DFT results

TlKGeCl5Br in No. 44 was studied in PET-MAD-S 1.6 (machine-learned potential), where its mean atomic volume equals 27.0 A^3/atom.
Cu2Cd2SiGe in No. 187 was studied in hybrid DFT (HSE06), where its mean atomic volume equals 17.5 A^3/atom.
Within DFT (PBEsol), Sn3Pb7 in No. 12 (+2% biaxial strain in the (001) plane) is found to have a mean atomic volume of 29.6 A^3/atom.
Sc3S4 in No. 139 (+0.8% biaxial strain in the (100) plane) was studied in PET-MAD-S 1.6 (machine-learned potential), where its mean atomic volume equals 20.1 A^3/atom.